oxygen interstitial close to the amorphous HfO2/amorphous In3GaZn2O8 interface, 1.0 Å into the amorphous HfO2 from interface 1, bonded to 1 In + 2 O at charge +2, bonded to 1 Hf + 1 In + 1 Zn at charge -2 by HSE06 hybrid DFT (remark: one site in one model; this method missed its lab check) -> isotropic 17O hyperfine splitting constant of the atom bearing the most spin density, in the +1 charge state -52.8 MHz
amorphous HfO2 with 6.7 OH per nm², reaction O-H* + HfCl4 → O-HfCl3* + HCl at a full inhibitor layer of butylamine (bound by BuNH2 + OH* → C4H10N* + H2O; 4.2 per nm²), less one molecule per cell,, 1.19 nm² cell, gas at 10 Pa by transition-state theory on rev-vdW-DF2//r2SCAN+rVV10 (remark: not checked against measurements; an unconfirmed saddle; one patch of a glass that a learned potential made; with estimated vibrations) -> Arrhenius E_a of the reaction from the adsorbed state at 250 °C 0.99 eV, log10(k/s⁻¹) from the adsorbed state at 250 °C 3.6, lg(k_rev/s⁻¹), T = 250 °C 11.9, base-10 logarithm of the reactive sticking coefficient, 250 °C 0.0
atomic fluorine incorporated interstitially just below the (111)-oriented Al surface, 2.0 × 10¹⁴ F atoms/cm², most stable position in the 2.15–4.3 Å depth range by r2SCAN+rVV10 on rescaled rev-vdW-DF2 geometries (remark: the same calculation in rev-vdW-DF2 missed its lab check on pure metals; reference state: has an imaginary mode, so a lower structure may lie near) -> ΔE relative to on-surface F 1.78 eV
migration of the N atom deeper into Ru at its (0001) surface, 10.5 N/nm² (6/cell), weakest-bound adatom, surface → subsurface (≤ 2.15 Å deep), most stable site of each, rest on the surface by r2SCAN+rVV10 on rescaled rev-vdW-DF2 geometries (remark: not checked against measurements; metastable, as a structure with two adatoms bonded lies lower) -> overall barrier height excluding zero-point energy 1.87 eV
an N vacancy near the interface of SiO2 on GaN(1-100), 1.8 Å into the GaN from interface 2, at a site bonded to 4 Ga by TASK (remark: one site in one model; the defect moves or rebonds away from this site; a charge may be bound only by the small cell; the same calculation in HSE06 missed its lab check) -> (+2/+1) charge transition level above the VBM of GaN 0.03 eV
Hf3P2 (Pnma), r2SCAN structure, axes b < c < a by LAK -> resistivity–mean free path product for transport along a, constant-λ approximation 28.4 ×10⁻¹⁶ Ω m², product of bulk resistivity and electron mean free path for current along b, with constant mean free path 29.8 ×10⁻¹⁶ Ω m², ρ₀λ product along c (constant mean free path approximation) 26.6 ×10⁻¹⁶ Ω m², product of bulk resistivity and electron mean free path ρ_0λ (constant λ, conductivity averaged over directions) 28.2 ×10⁻¹⁶ Ω m²
reaction CFBrI2(g) + e⁻ → CFBrI⁺(g) + I(g) + 2e⁻ by CCSD(T)//ωB97X-D3(BJ) -> thermochemical onset at 0 K 9.63 eV
GaN(0001), with OH on three in four of the top Ga atoms and H2O on the rest, etch step *Ga + *OH + HF(g) → *Ga-F + H2O(g) (HF turning OH into H2O), 1.05 nm² cell by RPBE//r2SCAN+rVV10 (remark: not checked against measurements; the polar slab has an unscreened field; the surface is metastable, as it has a lower form) -> adsorption energy of the reactant in the initial state, negative when bound -0.41 eV, energy change of reaction, separated reactants to products after desorption -0.40 eV, minimum ΔE_rxn over the sites sampled (separated reactants → separated products) -0.47 eV, energy of the adsorbed product state with respect to the separated reactants 0.03 eV, product desorption energy -0.43 eV
CH3O adsorbed on Sc/Si-terminated ScSi(010) (axes c < a < b) by RPBE//rev-vdW-DF2 (remark: the same calculation in rev-vdW-DF2 missed its lab check) -> formation energy E_f with respect to gaseous CH4, H2O and H2 -0.10 eV
glassy Ga2O3, Ga atom (bonded to 5 O; to 4 O without the defect; 3.53 Å from the defect) at an O vacancy (charge +2; the missing O was bonded to 3 Ga; nearest metals Ga at 2.6 Å, Ga at 2.8 Å, Ga at 2.8 Å, Ga at 3.0 Å and Ga at 3.2 Å) by r2SCAN meta-GGA (remark: such values missed their lab check; a learned potential made the glass) -> ⁷¹Ga quadrupolar coupling constant C_Q 14.3 MHz, electric field gradient asymmetry parameter 0.43
a-InGaZnO4 cooled at a rate of 3 × 10¹² K/s, Ga atom (bonded to 4 O; 2.70 Å from the defect) at interstitial H (charge +1; as a hydroxyl; nearest metals In at 2.6 Å, Zn at 2.6 Å, In at 2.6 Å, Ga at 2.7 Å and Zn at 2.9 Å) by HSE06 on r2SCAN geometries (remark: such values missed their lab check; a learned potential made the glass; includes a lasting rearrangement of the glass) -> ⁷¹Ga quadrupolar coupling constant C_Q 17.2 MHz
SiOCH(CH2N(CH3)2)(CH3) adsorbed on Ni/Si-terminated NiSi(111) by rev-vdW-DF2 -> minimum adsorbate–surface N–Si distance 2.09 Å, shortest bond between an Si atom of the adsorbate and an Si atom of the surface 2.37 Å, minimum adsorbate–surface Si–Ni distance 2.56 Å, largest C-C bond length inside the adsorbate 1.54 Å, length of the longest C-N bond within the adsorbed species 1.51 Å, r(C–O) within the adsorbate 1.44 Å